DFT results

1. a-SiO2 (4.1 OH/nm²), reaction O-H* + MoF6 → O-MoF5* + HF at a full inhibitor layer of bis(dimethylamino)dimethylsilane (bound by SiMe2(NMe2)2 + H* → SiC4H12N* + C2H7N; 2.1 per nm²), surface cell area 1.45 nm²: r2SCAN+rVV10 (remark: not checked against measurements; one patch of a glass that a learned potential made; the slab has a lower form) saddle-point energy relative to the isolated reactants 0.55 eV, activation barrier from the adsorbed state 1.19 eV, reaction energy from the separated reactants to the adsorbed products 0.34 eV, ΔEr for non-interacting reactants going to non-interacting products 0.21 eV